First-principles data

Formula, Case, Theory, Remark, ¹¹⁵In quadrupolar coupling constant C_Q [MHz], Quadrupolar asymmetry
glassy InGaZnO4, "In atom (neighbours O at 2.07, 2.12, 2.13, 2.14 and 2.36 Å; nearest metal Zn at 3.20 Å; 2.57 Å from the defect) at an O vacancy (charge +2; the missing O was bonded to 1 In, 1 Ga and 1 Zn; nearest metals Zn at 2.3 Å, In at 2.6 Å, Ga at 2.7 Å, Zn at 3.2 Å and In at 3.4 Å)", LAK on r2SCAN geometries, "such values missed their lab check, which had only other elements; a learned potential made the glass", -151, 0.69